Calculated properties

## awaruite (FeNi3)
vdW-DF-cx results
density of electronic states g(E) within roughly 0.4 eV on either side of the Fermi level: 0.853 states/eV per atom
spin polarization ratio near the Fermi energy: -58.89 %
maximum site-projected spin moment: 2.749 μ_B
experimental value: ordered moment = 3 μB (for Fe, ordered alloy, approximate value, neutron scattering)

## AgNbS4Ta, neutral Ag-on-Nb antisite defect in a sheet, 28-atom supercell
r2SCAN+SOC results
density of electronic states g(E) within roughly 0.4 eV on either side of the Fermi level: 0.391 states/eV per atom

## Nb4NiPt in P4mm, No. 99
DFT (PBEsol) results
density of electronic states g(E) within roughly 0.4 eV on either side of the Fermi level: 0.862 states/eV per atom
VRH shear modulus G: 57.90 GPa
VRH Young's modulus: 158.8 GPa
alloy formation enthalpy from the P4/nmm parent compounds Nb2Pt and Nb2Ni: -9.796 meV atom⁻¹
ν (Hill average): 0.371
vL (polycrystal): 5.113 km/s

## Al4Ni2PtRu in P4mm, No. 99
r2SCAN meta-GGA results
density of electronic states g(E) within roughly 0.4 eV on either side of the Fermi level: 0.368 states/eV per atom

## MgN6Ti5 in C2/m, No. 12, Mo atom occupying a Ti lattice site (site 3 of 3), on 1 of 15 sublattice sites
HSE06 hybrid DFT results
density of electronic states g(E) within roughly 0.4 eV on either side of the Fermi level: 0.222 states/eV per atom

## ordered Zr0.5Ti0.5Au3 in C2/m, No. 12, Hf atom occupying a Zr lattice site, on 1 of 4 sublattice sites
DFT-LDA results
density of electronic states g(E) within roughly 0.4 eV on either side of the Fermi level: 0.628 states/eV per atom

## AsMnS4 in C2/m, No. 12
rev-vdW-DF2 results
density of electronic states g(E) within roughly 0.4 eV on either side of the Fermi level: 0.303 states/eV per atom
spin polarization ratio near the Fermi energy: -40.04 %
maximum site-projected spin moment: 2.341 μ_B

## Co2NpSi2 in I4/mmm, No. 139
PBEsol+SOC results
remark: not the ground state
density of electronic states g(E) within roughly 0.4 eV on either side of the Fermi level: 1.513 states/eV per atom
maximum site-projected spin moment: 2.829 μ_B
maximum absolute local orbital moment: 2.833 μ_B

## Ge4HfMo11 in C2, No. 5, dopant pair: middle
HSE06 hybrid DFT results
density of electronic states g(E) within roughly 0.4 eV on either side of the Fermi level: 0.393 states/eV per atom

## CoO2, Ni atom occupying a Co lattice site in a sheet, on 1 of 12 sublattice sites
r2SCAN+rVV10 results
density of electronic states g(E) within roughly 0.4 eV on either side of the Fermi level: 0.582 states/eV per atom
spin polarization ratio near the Fermi energy: -93.00 %
total spin moment ms of the cell: 11 μ_B
maximum site-projected spin moment: 0.739 μ_B

## La2SiZn in P2_1/m, No. 11
HSE06 hybrid DFT results
density of electronic states g(E) within roughly 0.4 eV on either side of the Fermi level: 0.714 states/eV per atom

## Sc6Ru5Sn in C2/m
HISS results
density of electronic states g(E) within roughly 0.4 eV on either side of the Fermi level: 0.281 states/eV per atom

## AlAu2Zn2 in P2/c, No. 13
DFT (PBEsol) results
density of electronic states g(E) within roughly 0.4 eV on either side of the Fermi level: 0.280 states/eV per atom

## TaTi2C2Si in P-3m1
DFT-LDA results
density of electronic states g(E) within roughly 0.4 eV on either side of the Fermi level: 0.286 states/eV per atom

## Hf5Ru6Sn in Immm, No. 71, Sc atom occupying a Hf lattice site (site 2 of 3), 20% Sc doping
WC results
density of electronic states g(E) within roughly 0.4 eV on either side of the Fermi level: 0.316 states/eV per atom

## Ga2Ge2La in P-3m1, No. 164
DFT (PBEsol) results
density of electronic states g(E) within roughly 0.4 eV on either side of the Fermi level: 0.354 states/eV per atom